With PBEsol on r²SCAN geometries, we obtain for vacancy-mediated Ta diffusion in AlRu (space group Pm3̄m) (substitutional on the Al site, paired with an Al vacancy, chemical potentials limited by the elemental phases or spontaneous vacancy formation, competing compounds neglected) (remark: the same calculation in r2SCAN missed its lab check; the vacancy wasn't relaxed in its final electronic state; diffusion in real samples may be far faster) an activation energy of diffusion with equilibrium vacancies (Ru-rich) of 6.64 eV and an activation energy of diffusion with equilibrium vacancies (Al-rich) of 7.90 eV.
Calculations on Cu migration by the vacancy mechanism in MoP (space group P-6m2) (on Mo's site, paired with a vacancy of Mo, rich limits set by the pure elements or spontaneous vacancies, ignoring other compounds) with RPBE on r²SCAN geometries (remark: the same calculation in r2SCAN missed its lab check; a structure wasn't relaxed in its final electronic state; a saddle isn't fully relaxed; diffusion in real samples may be far faster) yield an activation energy of diffusion with equilibrium vacancies (Mo-rich) of 5.63 eV and an activation energy of diffusion with equilibrium vacancies (P-rich) of 4.38 eV.
Calculations on Mo migration by the vacancy mechanism in TaC (space group Fm-3m) (on Ta's site, paired with a vacancy of Ta, rich limits set by the pure elements or spontaneous vacancies, ignoring other compounds) with optB86b-vdW on r²SCAN geometries (remark: the same calculation in r2SCAN missed its lab check; a lower path may be missing; diffusion in real samples may be far faster) yield an activation energy of diffusion with equilibrium vacancies (Ta-rich) of 8.06 eV and an activation energy of diffusion with equilibrium vacancies (C-rich) of 7.46 eV.
With PBEsol on r²SCAN geometries, we obtain for Hf migration by the vacancy mechanism in CuAl2 (space group I4/mcm) (on Al's site, paired with a vacancy of Al, rich limits set by the pure elements or spontaneous vacancies, ignoring other compounds) (remark: the same calculation in r2SCAN missed its lab check; diffusion in real samples may be far faster) an activation energy of diffusion with equilibrium vacancies (Cu-rich) of 1.81 eV and an activation energy of diffusion with equilibrium vacancies (Al-rich) of 2.07 eV.
Calculations on vacancy-mediated Ir diffusion in Rh (space group Fm3̄m) (on the Rh sublattice, in a pair with one Rh vacancy) with optB86b-vdW on r²SCAN geometries (remark: the same calculation in r2SCAN missed its lab check on differences between solutes) yield an activation energy of diffusion with equilibrium vacancies of 4.28 eV and an activation energy of diffusion at a fixed vacancy concentration of 2.23 eV.
With r²SCAN, we obtain for vacancy-mediated Sn diffusion in NiSi (space group Pnma) (substitutional on the Si site, paired with a Si vacancy, b < a < c setting, chemical potentials limited by the elemental phases or spontaneous vacancy formation, competing compounds neglected) (remark: this method missed its lab check; an upper bound; diffusion in real samples may be far faster) an activation energy of diffusion with equilibrium vacancies (Ni-rich) of 1.85 eV and an activation energy of diffusion with equilibrium vacancies (Si-rich) of 2.79 eV.
Calculations on vacancy-mediated Fe diffusion in Cu (space group Fm3̄m) (on the Cu sublattice, in a pair with one Cu vacancy) with PBEsol on r²SCAN geometries (remark: the same calculation in r2SCAN missed its lab check on differences between solutes) yield an activation energy of diffusion with equilibrium vacancies of 2.10 eV and an activation energy of diffusion at a fixed vacancy concentration of 0.85 eV.
Calculations on vacancy-mediated Ti diffusion in Ta (space group Im3̄m) (on the Ta sublattice, in a pair with one Ta vacancy) with r²SCAN (remark: this method missed its lab check on differences between solutes) yield an activation energy of diffusion with equilibrium vacancies of 3.78 eV and an activation energy of diffusion at a fixed vacancy concentration of 0.62 eV.
With RPBE on r²SCAN geometries, we obtain for vacancy-mediated Au diffusion in TiC (space group Fm3̄m) (substitutional on the C site, paired with a C vacancy, chemical potentials limited by the elemental phases or spontaneous vacancy formation, competing compounds neglected) (remark: the same calculation in r2SCAN missed its lab check; diffusion in real samples may be far faster) an activation energy of diffusion with equilibrium vacancies (Ti-rich) of 2.76 eV and an activation energy of diffusion with equilibrium vacancies (C-rich) of 3.26 eV.
With optB86b-vdW on r²SCAN geometries, we obtain for vacancy-mediated Ag diffusion in Ta₂C (space group P3̄m1) (substitutional on the Ta site, paired with a Ta vacancy, chemical potentials limited by the elemental phases or spontaneous vacancy formation, competing compounds neglected) (remark: the same calculation in r2SCAN missed its lab check; diffusion in real samples may be far faster) an activation energy of diffusion with equilibrium vacancies (Ta-rich) of 7.62 eV and an activation energy of diffusion with equilibrium vacancies (C-rich) of 6.63 eV.
Calculations on vacancy-mediated Ti diffusion in Re (space group P6₃/mmc) (on the Re sublattice, in a pair with one Re vacancy) with RPBE on r²SCAN geometries (remark: the same calculation in r2SCAN missed its lab check on differences between solutes) yield an activation energy of diffusion with equilibrium vacancies of 4.48 eV and an activation energy of diffusion at a fixed vacancy concentration of 1.35 eV.
With PBEsol on r²SCAN geometries, we obtain for vacancy-mediated Sn diffusion in WSi₂ (space group I4/mmm) (substitutional on the Si site, paired with a Si vacancy, chemical potentials limited by the elemental phases or spontaneous vacancy formation, competing compounds neglected) (remark: the same calculation in r2SCAN missed its lab check; may not be converged with the cell's size; diffusion in real samples may be far faster) an activation energy of diffusion with equilibrium vacancies (W-rich) of 2.03 eV and an activation energy of diffusion with equilibrium vacancies (Si-rich) of 2.70 eV.
Calculations on vacancy-mediated W diffusion in VN (space group P6̄m2) (substitutional on the V site, paired with a V vacancy, chemical potentials limited by the elemental phases or spontaneous vacancy formation, competing compounds neglected) with RPBE on r²SCAN geometries (remark: the same calculation in r2SCAN missed its lab check; diffusion in real samples may be far faster) yield an activation energy of diffusion with equilibrium vacancies (V-rich) of 6.93 eV and an activation energy of diffusion with equilibrium vacancies (N-rich) of 4.98 eV.
With PBEsol on r²SCAN geometries, we obtain for vacancy-mediated Ni diffusion in Mo₂C (space group Pbcn) (on the Mo site, paired with a V_Mo, axes a < c < b, rich limits from the pure elements or spontaneous vacancy formation, competing phases ignored) (remark: the same calculation in r2SCAN missed its lab check; a lower path may be missing; diffusion in real samples may be far faster) an activation energy of diffusion with equilibrium vacancies (Mo-rich) of 5.34 eV and an activation energy of diffusion with equilibrium vacancies (C-rich) of 5.03 eV.
Calculations on vacancy-mediated Co diffusion in HfN (space group Fm3̄m) (substitutional on the N site, paired with a N vacancy, chemical potentials limited by the elemental phases or spontaneous vacancy formation, competing compounds neglected) with RPBE on r²SCAN geometries (remark: the same calculation in r2SCAN missed its lab check; diffusion in real samples may be far faster) yield an activation energy of diffusion with equilibrium vacancies (Hf-rich) of 2.70 eV and an activation energy of diffusion with equilibrium vacancies (N-rich) of 3.47 eV.
With RPBE on r²SCAN geometries, we obtain for vacancy-mediated Na diffusion in WC (space group P6̄m2) (substitutional on the W site, paired with a W vacancy, chemical potentials limited by the elemental phases or spontaneous vacancy formation, competing compounds neglected) (remark: the same calculation in r2SCAN missed its lab check; may not be converged with the cell's size; diffusion in real samples may be far faster) an activation energy of diffusion with equilibrium vacancies (W-rich) of 8.75 eV and an activation energy of diffusion with equilibrium vacancies (C-rich) of 8.35 eV.
Calculations on Si migration by the vacancy mechanism in Ir (space group Fm-3m) (on Ir's site, paired with a vacancy of Ir) with RPBE on r²SCAN geometries (remark: the same calculation in r2SCAN missed its lab check on differences between solutes) yield an activation energy of diffusion with equilibrium vacancies of 2.89 eV and an activation energy of diffusion at a fixed vacancy concentration of 1.41 eV.
With optB86b-vdW on r²SCAN geometries, we obtain for vacancy-mediated Si diffusion in Ti₂CN (space group I4₁/amd) (alloy with ordered site occupancy, diffusing atom at a Ti lattice site, forming a pair with a missing Ti atom) (remark: the same calculation in r2SCAN missed its lab check; diffusion in real samples may be far faster) an activation energy of diffusion with equilibrium vacancies (against bulk Ti) of 9.54 eV.
Calculations on vacancy-mediated Mn diffusion in AlNi (space group Pm3̄m) (substitutional on the Al site, paired with an Al vacancy, chemical potentials limited by the elemental phases or spontaneous vacancy formation, competing compounds neglected) with optB86b-vdW on r²SCAN geometries (remark: the same calculation in r2SCAN missed its lab check; diffusion in real samples may be far faster) yield an activation energy of diffusion with equilibrium vacancies (Ni-rich) of 2.90 eV and an activation energy of diffusion with equilibrium vacancies (Al-rich) of 3.96 eV.
With r²SCAN, we obtain for V_Si migration in MoSi₂ (space group I4/mmm) (self-diffusion, element-rich limits from the pure elements or the onset of spontaneous vacancy formation, other compounds neglected) (remark: this method missed its lab check; may not be converged with the cell's size; diffusion in real samples may be far faster) an activation energy of diffusion with equilibrium vacancies (Mo-rich) of 2.27 eV and an activation energy of diffusion with equilibrium vacancies (Si-rich) of 2.98 eV.
With RPBE on r²SCAN geometries, we obtain for V_Ta migration in TaN (space group P6̄2m) (self-diffusion, element-rich limits from the pure elements or the onset of spontaneous vacancy formation, other compounds neglected) (remark: the same calculation in r2SCAN missed its lab check; diffusion in real samples may be far faster) an activation energy of diffusion with equilibrium vacancies (Ta-rich) of 5.46 eV and an activation energy of diffusion with equilibrium vacancies (N-rich) of 3.50 eV.
Calculations on vacancy-mediated Al diffusion in TiN (space group Fm3̄m) (substitutional on the N site, paired with a N vacancy, chemical potentials limited by the elemental phases or spontaneous vacancy formation, competing compounds neglected) with PBEsol on r²SCAN geometries (remark: the same calculation in r2SCAN missed its lab check; diffusion in real samples may be far faster) yield an activation energy of diffusion with equilibrium vacancies (Ti-rich) of 2.00 eV and an activation energy of diffusion with equilibrium vacancies (N-rich) of 4.53 eV.
With optB86b-vdW on r²SCAN geometries, we obtain for vacancy-mediated Si diffusion in NbN (space group P6̄m2) (substitutional on the N site, paired with a N vacancy, chemical potentials limited by the elemental phases or spontaneous vacancy formation, competing compounds neglected) (remark: the same calculation in r2SCAN missed its lab check; diffusion in real samples may be far faster) an activation energy of diffusion with equilibrium vacancies (Nb-rich) of 5.00 eV and an activation energy of diffusion with equilibrium vacancies (N-rich) of 7.67 eV.
With RPBE on r²SCAN geometries, we obtain for vacancy-mediated Ag diffusion in AlTi₂C (space group P6₃/mmc) (on the Al sublattice, in a pair with one Al vacancy) (remark: the same calculation in r2SCAN missed its lab check; diffusion in real samples may be far faster) an activation energy of diffusion with equilibrium vacancies (against bulk Al) of 3.45 eV.